Calculated properties

At the CHGNet 0.3.0 (machine-learned potential) level, CdZn2S3 (100) [I-4m2] (d_slab = 3.9 Å) shows a specific surface energy of 0.26 J/m^2.
According to GGA-PBEsol, ordered Zr0.5Ti0.5GeSi (110) [F222] (d_slab = 6.6 Å) (remark: doubtful: it includes the strain energy of another functional's geometry) has a specific surface energy of 1.76 J/m^2.
At the r²SCAN level, Pt3Hg (111) [Pm-3m] (d_slab = 6.9 Å) shows a specific surface energy of 1.15 J/m^2.
According to PET-OMat-S+D3(BJ) (machine-learned potential), the (110) surface of cubic BAs [F-43m] (5.1 Å film) has a specific surface energy of 1.89 J/m^2.
According to GGA-PBE, VNbC2 (10-10) [R-3m] (d_slab = 4.4 Å) has a specific surface energy of 3.34 J/m^2.
According to r²SCAN, ordered In0.25Ga0.5Al0.25Sb (11-20) [R3m] (d_slab = 4.4 Å) has a specific surface energy of 0.43 J/m^2.
According to GGA-PBE, PdHfO3 (11-20) [R-3] (d_slab = 11.0 Å) (remark: doubtful: the cells may differ in a second way, such as a distortion that only some of them made, so their differences needn't come from the stated change) has a specific surface energy of -0.38 J/m^2.
According to PET-MAD-S 1.6 (machine-learned potential), NbMoN2 (11-20) [P-6m2] (d_slab = 8.8 Å) has a specific surface energy of 1.79 J/m^2.
At the GGA-PBEsol level, HgIn2 (100) [I4/mmm] (d_slab = 8.6 Å) shows a specific surface energy of 0.48 J/m^2.
Experiment gives TiO2 (anatase, I41/amd) a mean surface energy of 0.74 J/m² (anhydrous surface). At the rigid-ion Morse (force field) level, anatase TiO2 (110) (d_slab = 6.7 Å) shows a specific surface energy of 2.16 J/m^2.
According to PET-OMat-S (machine-learned potential), HfTi2 (110) [C2/m] (d_slab = 5.7 Å) has a specific surface energy of 1.83 J/m^2.
According to GGA-PBE, hexagonal Li3P (10-10) [P63/mmc] (d_slab = 10.9 Å) (remark: doubtful: it includes the strain energy of another functional's geometry) has a specific surface energy of 1.46 J/m^2.
According to GGA-PBE, GeSiCSn (11-20) [P3m1] (d_slab = 7.5 Å) has a specific surface energy of 0.76 J/m^2.
At the GGA-PBEsol level, Ti3MoCN (010) [Imm2] (d_slab = 6.3 Å) shows a specific surface energy of 2.16 J/m^2.
Experimentally, InAs (F-43m) has a surface energy of 0.43 J/m² (single crystal, (110) face, indentation). At the LDA level, 2H-InAs (11-20) (d_slab = 8.7 Å) (remark: doubtful: it includes the strain energy of another functional's geometry) shows a specific surface energy of 0.57 J/m^2.
According to GGA-PBE, LuZrAu4 (100) [C2/m] (d_slab = 13.3 Å) has a specific surface energy of 1.35 J/m^2.